Computed values

CaO9Si4 (No. 5) was studied in r2SCAN, where its total magnetic moment per atom equals 0.00 μB/atom. CdZnBe2Te4 (Pc) was studied in r²SCAN+rVV10, where its total magnetic moment per atom equals 0.00 μB/atom. Within r2SCAN, RbNi12CuZn9Sb2 (Pmm2) (remark: the magnetic order is undecided) is found to have a total magnetic moment per atom of 0.04 μB/atom. Within HSE06, BiMg8O40RhSn14 (No. 6) is found to have a total magnetic moment per atom of 0.00 μB/atom. Ni5Al4As2 (P-3m1) was studied in r2SCAN, where its total magnetic moment per atom equals 0.00 μB/atom. Within PBEsol, Pd5PtSb2 (No. 55) is found to have a total magnetic moment per atom of 0.00 μB/atom. AuRbSn15Te15 (No. 1) was studied in r2SCAN, where its total magnetic moment per atom equals 0.00 μB/atom. KO12Si4Ti2 (No. 12) was studied in r2SCAN (remark: the magnetic order is undecided), where its total magnetic moment per atom equals 0.00 μB/atom.